crystal, system, theory, remark, net s spin on the atom (in its PAW sphere) [electrons], net p spin on the atom (in its PAW sphere) [electrons], net d spin on the atom (in its PAW sphere) [electrons]
a-InGaZnO4 at a low density of 5.53 g/cm³, "Zn atom (neighbours O at 1.94, 1.99, 2.02 and 2.05 Å; nearest metal Ga at 3.07 Å; 3.26 Å from the defect) at an O vacancy (charge +1; the missing O was bonded to 2 In and 1 Ga; nearest metals In at 2.0 Å, Ga at 2.0 Å, In at 2.7 Å, Ga at 2.9 Å and Zn at 3.3 Å)", r2SCAN meta-GGA, a learned potential made the glass; this form is never the stable one in HSE06, -0.002, -0.001, 0.002